GeS2 (No. 186) by an optimally tuned hybrid (PBE-based, with a spin-orbit correction) -> offset of the lowest direct gap above the band gap, calculated with the optimally tuned hybrid 0.42 eV
LiNbO3-type PbZnO3 (No. 161) by r2SCAN meta-GGA -> bulk modulus B0 149 GPa
La2NiP (No. 63) by r2SCAN, harmonic -> lowest optical phonon frequency ω_opt(Γ) in r2SCAN (< 0 if imaginary) 40 1/cm, frequency of the top phonon branch at Γ at the r2SCAN level, ignoring LO-TO splitting 252 1/cm, lowest r2SCAN phonon frequency at zone-boundary points q = G/2 (negative if imaginary) 20 1/cm, phonon ω_min (r2SCAN, negative if imaginary, else 0) 0 1/cm, highest phonon frequency calculated with r2SCAN 281 1/cm, first moment of the normalized r2SCAN phonon density of states 134 1/cm
Cr3Si-type V3Ni, (111) face by r2SCAN meta-GGA -> WF 3.95 eV
PtGeTe (P213), temperature: 300, mass of: Ge, mass: 118.7 by Boltzmann equation in the hybrid HSE06, with Ge's mass set to 118.7 -> wave-like tunneling fraction of κL at room temperature from the HSE06 Boltzmann transport equation with one element's atomic mass altered 0.52 %, proportion of heat-carrying phonon scattering due to 4-phonon interactions at room temperature (Peierls-Boltzmann equation, HSE06 hybrid functional, one element assigned a different mass) 3.6 %, 50% heat accumulation mean free path Λ50 at room temperature from the Boltzmann transport equation (HSE06, mass substitution on one element) 123.5 nm, a-axis phonon thermal conductivity κph at room temperature from HSE06 Boltzmann transport with one element's mass artificially changed 15.53 W m-1 K-1, lattice thermal conductivity along the b axis at room temperature from the Boltzmann transport equation in HSE06 with the atomic mass of one element changed 15.53 W m-1 K-1, κ_lat,c (300 K, BTE, HSE06, mass substitution on one element) 15.53 W m-1 K-1
SbAs3Se6 (No. 2) by r2SCAN+rVV10 -> calculated band gap 1.37 eV
Rb3InBi2 (No. 72) by r2SCAN meta-GGA -> bulk modulus B0 11 GPa
cubic VC by r2SCAN meta-GGA -> formation energy from the elements -0.50 eV per atom; vs measured: formation enthalpy -100.8 kJ/mol (cubic, 298 K)
Bi4Te2Se (R-3m) by r2SCAN+D4 -> bulk modulus B0 32 GPa
RhSbAs (No. 14), bands: r2scan, direction: fastest, kelvin: 300, field: 100, length: 50 by Monte Carlo on r2SCAN's valleys -> Monte Carlo electron mobility along the field 450 cm² V⁻¹ s⁻¹
Mg3Pd4Au (Pmmm) by r2SCAN meta-GGA -> magnetic moment 0.00 μ_B/atom
In5As3S3 (Cm) by HSE06 hybrid DFT -> calculated band gap 1.50 eV
SrCu2Sb2 (No. 129) by r2SCAN meta-GGA -> resistivity × mean free path (ρλ) 19.5 10⁻¹⁶ Ω m², ρ0λ along the optimal transport axis 14.7 10⁻¹⁶ Ω m², resistivity–mean free path product along the least favorable axis 54.3 10⁻¹⁶ Ω m², majority-minus-minority spin polarisation of the current 0.00 %
Cd4Se3S (No. 160), temperature: 300 by HSE06 hybrid DFT -> lattice part of the thermal conductivity parallel to c at room temperature (Boltzmann transport theory, HSE06 hybrid DFT) 8.26 W m-1 K-1
ThCo2Ga3 (No. 191) by r2SCAN meta-GGA -> volume per atom 16.0 Å³ per atom
Ca2Ni2Cu (Cmce) by r2SCAN+rVV10 -> median-to-maximum ratio of the plasma frequencies along the three principal axes 0.79, flat-surface solar absorptance 44 %, T_vis (daylight, 10 nm thick film) 29 %, LSPR quality factor −ε′/ε″ (λ = 633 nm) 0.07, R(633 nm) 52 %, reflectance difference between polarizations at 633 nm 16 points